Computed values

| crystal | symmetry | system | theory | remark | result |
|---|---|---|---|---|---|
| Na$_{2}$MnSnO$_{4}$ | P2/m, monoclinic | - | DFT-PBEsol | - | density of states within about 0.4 eV of the Fermi level 0.152 states/eV per atom; spin polarisation near the Fermi level 82.91 %; largest spin moment on one atom 4.210 μB |
| TiPdZn$_{2}$ | F-43m, cubic | neutral Pd-on-Zn antisite defect (next to 4 Pd and 4 Zn), vs. pure elements, 32 atoms/cell | DFT-r2SCAN | - | formation energy 0.0 eV |
| Nb$_{2}$MoRu | Fm-3m, cubic | W replacing Mo, 1 of 8 replaced | DFT-PBEsol | - | density of states within about 0.4 eV of the Fermi level 0.542 states/eV per atom |
| tetrataenite (NiFe) | - | Sb replacing Fe, 1 of 16 replaced | DFT-PBEsol | - | density of states within about 0.4 eV of the Fermi level 0.797 states/eV per atom; spin polarisation near the Fermi level -32.08 %; net spin moment of the cell 47.3 μB; largest spin moment on one atom 2.649 μB |
| InSnI$_{3}$ | R-3, rhombohedral | - | EV93 | doubtful | mean electronic relative permittivity 5.406; long-wavelength refractive index (mean over directions) 2.325 |
| Ti3AsN | Cmcm | neutral N-on-As antisite, 30-atom cell, from the pure elements | PET-OMAD-S (machine-learned potential) | - | formation energy 0.9 eV |
| Ta$_{2}$Nb | P-3m1, trigonal | (10-10) surface plane, t$_{film}$ = 4.0 Å | DFT-r2SCAN | - | surface energy 2.8 J/m² |
| half-Heusler TiRhSb | F-43m, cubic | - | PET-MAD-S 1.6 (machine-learned potential) | - | lowest optical phonon at the zone centre (negative if imaginary) 207.6 cm⁻¹ |
| NbVC | C2/m, monoclinic | - | DFT-r2SCAN | - | lattice constant a 10.78 Å; lattice constant b 3.018 Å; lattice constant c 5.225 Å; density 6.839 g/cm³; mean distance to the nearest neighbour 2.101 Å; β of the conventional cell 117.0 ° |
| ZrAsS | Immm, orthorhombic | (1 0 0) surface plane, t$_{film}$ = 3.6 Å | MS0 | doubtful: it includes the strain energy of another functional's geometry | surface energy 0.9 J/m² |
| Co$_{4}$PtNi | P6/mmm, hexagonal | neutral missing Pt atom, 36-atom simulation cell | DFT-PBEsol | - | density of states within about 0.4 eV of the Fermi level 1.094 states/eV per atom; spin polarisation near the Fermi level -64.63 %; largest spin moment on one atom 1.882 μB |
| Y$_{2}$FeC$_{2}$ | C2/m, monoclinic | (0 0 1) surface plane, t$_{film}$ = 16.9 Å | MACE-MPA-0 (machine-learned potential) | - | surface energy 1.8 J/m² |
| Cd$_{2}$SnGeAs$_{4}$ | I-4, tetragonal | (1 0 0) surface plane, t$_{film}$ = 6.0 Å | DFT-PBEsol | - | electron affinity 3.9 eV |
| ScVAu4 | P4/mmm | (101) surface, 12.8 Å film | DFT-r2SCAN | - | work function 4.7 eV |
| InRhF$_{6}$ | R-3, rhombohedral | Ni replacing Rh, 1 of 4 replaced | PBEsol+DMFT | - | largest lasting moment of a d shell in the paramagnet 1.892 μB; largest instantaneous moment of a d shell 1.919 μB |
| Zn$_{2}$In$_{2}$O$_{5}$ | R3m, rhombohedral | P replacing O (site 5 of 5), 1 of 20 replaced | PBEsol+SOC | - | net spin moment of the cell 1.003 μB; largest spin moment on one atom 0.257 μB; largest orbital moment on one atom, in size 0.001 μB |
| Ti6C5 | C2/m | - | DFT-r2SCAN | - | shortest distance between two atoms 2.055 Å |
| MgCd$_{5}$S$_{6}$ | R3, rhombohedral | Zn replacing Cd (site 3 of 3), 1 of 20 replaced | DFT-PBEsol | - | substitution energy -0.3 eV |
| ordered HfAs$_{0.5}$P$_{0.5}$ | R3m, rhombohedral | Sc replacing Hf (site 2 of 2), 1 of 26 replaced | BEEF-vdW | doubtful: it includes the strain energy of another functional's geometry | substitution energy -0.3 eV |
| Zr$_{2}$TiNb$_{2}$N$_{5}$ | I4mm, tetragonal | Se replacing N (next to 2 Nb and 4 Zr), 1 of 25 replaced | DFT-HSE06 | - | density of states within about 0.4 eV of the Fermi level 0.314 states/eV per atom |
| Ca$_{2}$Ir$_{3}$Si | R-3m, rhombohedral | neutral missing Si atom, 24-atom simulation cell | DFT-r2SCAN | - | mean outward shift of the defect site's first shell of neighbours 0.110 Å; largest shift of a host atom 0.191 Å |
| BaLaAgS$_{3}$ | P2$_{1}$/m, monoclinic | (0 1 0) surface plane, t$_{film}$ = 4.2 Å | HISS+SOC | - | ionization energy 5.2 eV |
| Sb2SSeTe | - | Ge replacing Sb (site 4 of 6) in a sheet, 1/18 substitution | DFT-PBEsol | doubtful | work function 5.4 eV |
| Cs$_{2}$KMoBr$_{4}$Cl$_{2}$ | I4/mmm, tetragonal | - | DFT (LDA) | doubtful: it includes the strain energy of another functional's geometry | energy of mixing from Cs2KMoBr6 and Cs2KMoCl6 in the Fm-3m structure 2.412 meV/atom |
| CrTi2ZrN4 | I4/mmm | neutral Zr vacancy, 32-atom cell, from the pure elements | DFT-PBEsol | - | formation energy 3.9 eV |
| AlB2-type VB$_{2}$ | P6/mmm, hexagonal | Cl replacing B, 1 of 16 replaced | GAM | doubtful: it relaxed to a cell whose proportions differ from the given one's by over 8% | substitution energy 11.4 eV |
| TaIrRhZn | I-4m2, tetragonal | - | DFT-HSE06 | - | bulk modulus 258 GPa |
| Zr$_{4}$Al | I4/m, tetragonal | (1 1 0) surface plane, t$_{film}$ = 19.8 Å | EAM (force field) | - | surface energy 1.6 J/m² |
| Pd2B | Pnnm | Al substituting for Pd, 1 in 16 | MS0 | - | density of states within about 0.4 eV of the Fermi level 0.235 states/eV per atom |
| HfCuGeSi | P4/nmm, tetragonal | neutral native Hf interstitial, 32-atom simulation cell | DFT-PBEsol | - | density of states within about 0.4 eV of the Fermi level 0.268 states/eV per atom |
| Ca$_{3}$Pd$_{2}$Au | Cmmm, orthorhombic | (0 1 0) surface plane, t$_{film}$ = 22.2 Å | DFT-HSE06 | - | density of states within about 0.2 eV of the Fermi level 0.306 states/eV per atom |
| SrSbO$_{2}$Cl | P2$_{1}$/m, monoclinic | (1 1 0) surface plane, t$_{film}$ = 10.5 Å | DFT-HSE06 | - | calculated band gap 4.3 eV |